LAK on r2SCAN geometries predicts that a Zn atom (bonded to 4 O; 3.79 Å from the defect) at an O vacancy (charge +2; the missing O was bonded to 2 In and 1 Ga; nearest metals In at 2.2 Å, Ga at 2.3 Å, In at 2.6 Å, In at 3.0 Å and Ga at 3.4 Å) in amorphous In-Ga-Zn-O (In:Ga:Zn = 3:2:1) (remark: such values missed their lab check; a learned potential made the glass) has a nuclear quadrupole coupling constant C_Q of ⁶⁷Zn of 21.5 MHz.
r2SCAN+rVV10 gives wurtzite-type AlN with indium substituted on 16.7% of the cation sites ((0001) film, -1% epitaxial strain, one Al$_{40}$In$_8$N$_{48}$ SQS supercell) an average Bader charge of Al of 2.50 e, an average Bader charge of In of 1.55 e and an average Bader charge of N of -2.34 e.
HSE06 (relaxed in HSE06) predicts that N occupying the oxygen site in a-InGaZnO$_4$ cooled from the melt at 3 K/ps (remark: a learned potential made the glass; not checked against measurements, and a related check on crystals missed) has a std. dev. of ΔE$_r$ among sites (O vacancy filling, reactant ½N$_2$, charge state 0 to -1, Fermi level at the CB minimum) of 0.51 eV and a std. dev. of ΔE$_r$ among sites (O vacancy filling, reactant ½N$_2$, charge state +2 to -1, Fermi level at the CB minimum) of 1.09 eV.
DFT-PBEsol gives the W-terminated WC-type WC(0001) / fcc Rh(111) junction (stacking from bottom to top, 13:16 coincidence cell, strain ≤ 1.2%, close-packed rows rotated by 14° from one crystal to the next) (remark: the same calculation in r2SCAN missed its lab check; an idealized interface; a lower structure may exist) a W$_{ad}$ (Rh on WC) of 5.45 J m-2.
r2SCAN+rVV10 predicts that a free-standing (111) film of 5 cation layers cut from monoclinic (P21/c) Hf0.5Zr0.5O2 (Hf and Zr in alternate planes, at +3% biaxial strain, bare) (remark: not checked against measurements) has an eff. coordination no., cation layer 1 from the surface, avg. of both faces of 5.2, an eff. coordination no., cation layer 2 from the surface, avg. of both faces of 6.6 and an eff. coordination no., cation layer 3 from the surface, avg. of both faces of 6.6.
ωB97X-D3(BJ) gives a ligand-exchange intermediate for Ga(CH3)3(g) + AlCl3(g) → Ga(CH3)2Cl(g) + Al(CH3)Cl2(g) (singlet state, after bond formation but before bond cleavage) an entropy difference ΔS vs. free reactants (298 K, 1 bar) of -172.3 J/(mol K), an internuclear distance R(Ga–Al) of the additional bond between the two reactant fragments of 2.79 Å, a Mayer bond order (MBO) of the additional Ga–Al bond linking the reactants of 0.13 and a Hirshfeld charge of the first reactant fragment of 0.18 e.
BEEF-vdW on rescaled rev-vdW-DF2 geometries gives the Mo_Si defect 3.0 Å beneath the Co/Si-terminated (100) surface of CoSi (remark: the same calculation in rev-vdW-DF2 missed its lab check on pure metals; the clean slab may be magnetic) a ΔE$_{sub}$ (Mo from Mo(s), Si to Si(s)) of 2.03 eV.
DFT-PBEsol predicts that wurtzite-type AlN with yttrium substituted on 16.7% of the cation sites (zero external stress, random alloy modelled by one Al$_{40}$Y$_8$N$_{48}$ SQS, no domain walls) (remark: not checked against measurements) has an elastic tensor component C$_{11}$ of 298 GPa, an elastic tensor component C$_{12}$ of 136 GPa, an elastic tensor component C$_{13}$ of 117 GPa, an elastic tensor component C$_{33}$ of 265 GPa and an elastic tensor component C$_{44}$ of 89 GPa.